Calculated properties

the reaction Si2H6* → SiH3SiH2* + H* on Ir(111) precovered with 7.8 Si per nm², 1.03 nm² cell by harmonic transition-state theory on RPBE//rev-vdW-DF2 (remark: the reactant is unbound in this method, so this means little) => decadic logarithm of the forward rate coefficient in s⁻¹ at 200 °C 8.7, decadic logarithm of the forward rate coefficient in s⁻¹ at 300 °C 9.2, decadic logarithm of the forward rate coefficient in s⁻¹ at 400 °C 9.6
cleavage of the SiCl3–SH bond in gas-phase SiCl3(SH) by r2SCAN-D4//ωB97X-D3(BJ) (remark: not checked against measurements) => bond dissociation energy (BDE) at 0 K 3.62 eV
Zn at the Σ7 (21-30)[0001] symmetric tilt grain boundary in hcp Ru, 1.64 solute atoms per nm² by RPBE (remark: the same calculation in r2SCAN missed its lab check) => ΔE_seg of the lowest-energy segregation site vs. the most stable bulk Ru site (negative = favourable) -0.92 eV
vacuum-separated ZrO2 (001) slab containing 6 cation planes and constructed from the tetragonal structure (space group P42/nmc), indexed on a 3.6 × 3.6 × 5.2 Å cell, at -3% biaxial strain, bare by r2SCAN on r2SCAN+rVV10 geometries (remark: not checked against measurements) => surface energy σ (mean of both faces, relative to the equally strained crystal) 1.30 J/m², relative energy (unstrained monoclinic P21/c bulk taken as zero) 537.5 meV per cation, relative energy of the identically strained bulk counterpart (unstrained monoclinic P21/c bulk taken as zero) 209.7 meV per cation, absolute difference in E_vac between the top and bottom surfaces 0.00 eV